DFT results

According to r2SCAN+rVV10, Bi$_2$In$_2$Se$_5$ (P-3m1) has an elastic shear modulus of 19 GPa and a Young's modulus of 50 GPa. According to r2SCAN+rVV10, Ca$_8$Mn$_{15}$NiSb$_{16}$ (Cm) (remark: the magnetic order is undecided) has a net magnetization of 0.14 μB per atom. At the r2SCAN+rVV10, harmonic level, Mg$_2$Ag$_3$ (I4/mmm) shows a lowest Γ-point optical phonon frequency (r2SCAN, negative if imaginary) of 88 cm^-1, a r2SCAN wavenumber of the highest optical mode at Γ excluding the non-analytical term of 249 cm^-1, a minimum r2SCAN phonon frequency at cell-doubling zone-boundary points (negative if imaginary) of 7 cm^-1, a frequency of the leading phonon instability in r²SCAN (negative, 0 if no mode is unstable) of 0 cm^-1, a r²SCAN maximum phonon frequency ω$_{max}$ of 254 cm^-1 and an average phonon frequency (r2SCAN) of 144 cm^-1. At the r2SCAN+rVV10 level, the (20-21) surface of Bi3OTe3 (P63/m) shows a surface energy γ of 0.37 J/m^2. According to DFT-r2SCAN, LaFe$_2$AsN (Cmcm) has a density of 7.29 g/cc, a formation energy ΔE$_{cp}$ relative to the most competing phases of 3 meV/atom, a cohesive energy (E$_{coh}$) of 4.98 eV/atom and a DOS(E$_F$) of 0.31 per eV per atom. At the r2SCANh level, PbMg$_4$Ti$_5$O$_{16}$ (Cm) shows a net magnetization of 0.00 μB per atom. According to DFT-r2SCAN, neutral $\mathrm{Va_{Zn}}$ in Cd$_4$ZnTe$_5$ (R3m) has a ΔM$_{tot}$ per vacancy of 0.00 Bohr magnetons. At the r2SCAN+rVV10 level, Sc$_5$Bi$_4$Se (I4/m) shows an elastic shear modulus of 41 GPa and a Young's modulus of 102 GPa. According to the study of a defect in HSE06 (with r2SCAN's lattice and size correction), $\mathrm{Sb_{Zn}}$ in ZnMo$_2$O$_7$ (P2$_1$) has a HSE06 donor charge transition level below the conduction band minimum of 1.33 eV, a HSE06 defect acceptor level above the VBM of 4.47 eV and an ionisation energy of the defect's deepest level with respect to the nearer band edge (HSE06) of 1.59 eV. At the DFT-r2SCAN level, YPt5Si3 (Cmcm) shows a density of 12.49 g/cc, a formation energy ΔE$_{cp}$ relative to the most competing phases of 114 meV/atom, a cohesive energy (E$_{coh}$) of 6.05 eV/atom and a DOS(E$_F$) of 0.32 per eV per atom. At the r2SCAN+rVV10 level, MgZn2P2 (P-3m1) shows a theoretical band gap of 0.91 eV. According to DFT-r2SCAN, EuNiIn$_5$ (P4/mmm) has an E$_f$ of -0.38 eV/atom. At the DFT-r2SCAN level, cubic sodium tungsten bronze (NaWO$_3$) shows a net magnetization of 0.00 μB per atom. According to HSE06+D3, LaGaSe$_2$ (Cmcm) has a density of 5.78 g/cc and a formation energy ΔE$_{cp}$ relative to the most competing phases of 92 meV/atom. According to rev-vdW-DF2, YCCl (C2/m) has a density of 3.86 g/cc, a formation energy ΔE$_{cp}$ relative to the most competing phases of 17 meV/atom and a DOS(E$_F$) of 0.27 per eV per atom. At the DFT-r2SCAN level, Cs$_4$Au$_4$Se$_7$ (Pmc2$_1$) (no spin) shows an E$_f$ of -0.66 eV/atom. At the DFT-r2SCAN level, the (100) surface of Th4Si3S (I4/mmm) shows a ΔE$_{ads}$ of undissociated NH$_3$ at the r²SCAN level of -1.03 eV. According to r2SCAN+rVV10, without spin-orbit coupling, at 300 K, Cd$_2$ZnS$_3$ (Cmc2$_1$) has an electron density-of-states effective mass of 0.17 m0 and a hole density-of-states effective mass of 1.66 m0. At the DFT-r2SCAN level, Y$_{15}$RuAu$_{16}$ (Fm-3m) (remark: with spin-orbit coupling) shows a formation energy ΔE$_{cp}$ relative to the most competing phases of 98 meV/atom. At the DFT-r2SCAN level, Zr$_3$SiO$_8$ (I-42m) shows an elastic shear modulus of 40 GPa and a Young's modulus of 114 GPa. At the DFT-r2SCAN level, Mg$_7$GeSb$_8$F$_{40}$(010) (P1) shows a surface energy γ of 0.27 J/m^2. According to r2SCAN+rVV10, Ag$_{16}$Sn$_7$OsSe$_{16}$S$_8$ (Pm) has an elastic shear modulus of 11 GPa and a Young's modulus of 30 GPa. According to r2SCAN+rVV10, WC-type RuB(11-22) has a work function of 4.45 eV. At the r2SCAN+rVV10 level, Ga2S3 (R-3m) shows a theoretical band gap of 0.51 eV. As measured, Ga2S3 (Cc) has a band gap of 3.2 eV.